Simulation summary

Within r2SCAN meta-GGA, a Ga atom (bonded to 5 O; 3.65 Å from the defect) at interstitial H (charge -1; as H on metal; nearest metals Ga at 1.7 Å, Zn at 1.8 Å, Zn at 2.1 Å, Zn at 3.3 Å and Ga at 3.7 Å) in low-density a-InGaZnO4 (ρ = 5.53 g/cm³) (remark: such values missed their lab check; a learned potential made the glass; usually not the lowest form at this charge; includes a lasting rearrangement of the glass) is found to have a ⁷¹Ga QCC (C_Q) of -24.9 MHz and an EFG asymmetry parameter η of 0.05.